## SnZrSe4 [P-3m1], temperature: 900, bands: hse06, carriers: electrons, doping: 19
AMSET without the carriers' screening of phonons (r²SCAN's bands fitted to HSE06's, with spin-orbit coupling) results
n-type Seebeck coefficient S (10¹⁹ cm⁻³, 900 K, AMSET): -450 μV/K
n-type PF_max at 900 K calculated with AMSET: 15.2 μW/(cm K²)
AMSET-calculated best-axis power factor (PF) at 900 K, maximized over electron concentration: 22.5 μW/(cm K²)
AMSET n-type PF_best/PF_worst at 900 K and the optimal doping for the best axis: 19.2
peak n-type ZT at 900 K with an assumed lattice thermal conductivity: 0.80

## Mg2SnSiAs4 [I-4]
AMSET without the carriers' screening of phonons (r²SCAN's bands fitted to HSE06's, with spin-orbit coupling) results
n-type Seebeck coefficient S (10¹⁹ cm⁻³, 900 K, AMSET): -350 μV/K
Fröhlich scattering rate for electrons in the pristine material at 900 K: 63.9 per ps
POP share of the total electron scattering rate at 900 K (pure crystal): 89 %
electrical conductivity at an electron concentration of 10¹⁹ cm⁻³ and 900 K (AMSET): 84 S/cm

## sphalerite-type CdTe
AMSET without the carriers' screening of phonons (r²SCAN's bands fitted to HSE06's, with spin-orbit coupling) results
n-type Seebeck coefficient S (10¹⁹ cm⁻³, 900 K, AMSET): -168 μV/K
Fröhlich scattering rate for electrons in the pristine material at 900 K: 89.5 per ps
POP share of the total electron scattering rate at 900 K (pure crystal): 94 %

## ZnBeTe2 [P-4m2], temperature: 900, carriers: electrons, doping: 19
AMSET, without screening, in r²SCAN with spin-orbit coupling results
n-type Seebeck coefficient S (10¹⁹ cm⁻³, 900 K, AMSET): -350 μV/K

## Zn2Hg2Te3S [C2]
AMSET without the carriers' screening of phonons (r²SCAN's bands fitted to HSE06's, with spin-orbit coupling) results
n-type Seebeck coefficient S (10¹⁹ cm⁻³, 900 K, AMSET): -157 μV/K
Fröhlich scattering rate for electrons in the pristine material at 900 K: 102.8 per ps
POP share of the total electron scattering rate at 900 K (pure crystal): 96 %

## ordered Cd0.8Zn0.2Se [I-4], temperature: 900, bands: hse06, carriers: electrons, doping: 19
AMSET without the carriers' screening of phonons (r²SCAN's bands fitted to HSE06's, with spin-orbit coupling) results
n-type Seebeck coefficient S (10¹⁹ cm⁻³, 900 K, AMSET): -186 μV/K
n-type PF_max at 900 K calculated with AMSET: 4.7 μW/(cm K²)
AMSET-calculated best-axis power factor (PF) at 900 K, maximized over electron concentration: 4.7 μW/(cm K²)
AMSET n-type PF_best/PF_worst at 900 K and the optimal doping for the best axis: 1.0
peak n-type ZT at 900 K with an assumed lattice thermal conductivity: 0.33

## ordered Cd0.2Zn0.8Se [I-4], temperature: 900, bands: hse06, carriers: electrons, doping: 19
AMSET without the carriers' screening of phonons (r²SCAN's bands fitted to HSE06's, with spin-orbit coupling) results
n-type Seebeck coefficient S (10¹⁹ cm⁻³, 900 K, AMSET): -197 μV/K

## W2SbAs3O12 [Pm], temperature: 900, bands: hse06, carriers: electrons, doping: 19
AMSET without the carriers' screening of phonons (r²SCAN's bands fitted to HSE06's, without spin-orbit coupling) results
n-type Seebeck coefficient S (10¹⁹ cm⁻³, 900 K, AMSET): -516 μV/K
n-type PF_max at 900 K calculated with AMSET: 4.7 μW/(cm K²)
AMSET-calculated best-axis power factor (PF) at 900 K, maximized over electron concentration: 8.7 μW/(cm K²)
AMSET n-type PF_best/PF_worst at 900 K and the optimal doping for the best axis: 671.9
peak n-type ZT at 900 K with an assumed lattice thermal conductivity: 0.32

## ULu6O12 [R-3], temperature: 900, carriers: electrons, doping: 19
AMSET, without screening, in r²SCAN with spin-orbit coupling results
n-type Seebeck coefficient S (10¹⁹ cm⁻³, 900 K, AMSET): -576 μV/K

## rucklidgeite (PbBi2Te4) [R-3m]
AMSET without the carriers' screening of phonons (r²SCAN's bands fitted to HSE06's, with spin-orbit coupling) results
n-type Seebeck coefficient S (10¹⁹ cm⁻³, 900 K, AMSET): -39 μV/K
Fröhlich scattering rate for electrons in the pristine material at 900 K: 109.5 per ps
POP share of the total electron scattering rate at 900 K (pure crystal): 89 %
electrical conductivity at an electron concentration of 10¹⁹ cm⁻³ and 900 K (AMSET): 341 S/cm

## cubic Sr2Si [Fm-3m], temperature: 900, bands: hse06, carriers: electrons, doping: 19
AMSET without the carriers' screening of phonons (r²SCAN's bands fitted to HSE06's, with spin-orbit coupling) results
n-type Seebeck coefficient S (10¹⁹ cm⁻³, 900 K, AMSET): -405 μV/K
n-type PF_max at 900 K calculated with AMSET: 14.3 μW/(cm K²)
AMSET-calculated best-axis power factor (PF) at 900 K, maximized over electron concentration: 14.3 μW/(cm K²)
AMSET n-type PF_best/PF_worst at 900 K and the optimal doping for the best axis: 1.0
peak n-type ZT at 900 K with an assumed lattice thermal conductivity: 0.78

## SnCaBa [Pnma], temperature: 900, bands: hse06, carriers: electrons, doping: 19
AMSET without the carriers' screening of phonons (r²SCAN's bands fitted to HSE06's, with spin-orbit coupling) results
n-type Seebeck coefficient S (10¹⁹ cm⁻³, 900 K, AMSET): -299 μV/K
n-type PF_max at 900 K calculated with AMSET: 6.6 μW/(cm K²)
AMSET-calculated best-axis power factor (PF) at 900 K, maximized over electron concentration: 12.8 μW/(cm K²)
AMSET n-type PF_best/PF_worst at 900 K and the optimal doping for the best axis: 3.8
peak n-type ZT at 900 K with an assumed lattice thermal conductivity: 0.46

## ZnAg2SiTe4 [I-42m]
AMSET without the carriers' screening of phonons (r²SCAN's bands fitted to HSE06's, with spin-orbit coupling) results
n-type Seebeck coefficient S (10¹⁹ cm⁻³, 900 K, AMSET): -324 μV/K
Fröhlich scattering rate for electrons in the pristine material at 900 K: 70.2 per ps